Calculated properties

Task: estimate the PBEsol on HSE06 geometries result for a Sb substitutional on Al (SbAl) in alpha-aluminum oxide (charge +1, spin 1/2, about C3 symmetry, nucleus: Al with 6 O at 1.83 to 2.03 Å, 2.86 Å from the atom with the most spin) (remark: this charge is never the stable one).
Answer: quadrupole coupling constant CQ(²⁷Al) 4.54 MHz and N↑ − N↓ in the atom's Voronoi cell -0.001 electrons

Task: estimate the PBEsol on HSE06 geometries result for interstitial H next to interstitial N in wurtzite AlN (P63mc) (charge -1, spin 1/2, about Cs symmetry, nucleus: Al with 4 N at 1.76 to 1.92 Å, 1.76 Å from the atom with the most spin) (remark: this charge is never the stable one; the sign means little, as η is near 1).
Answer: quadrupole coupling constant CQ(²⁷Al) 9.50 MHz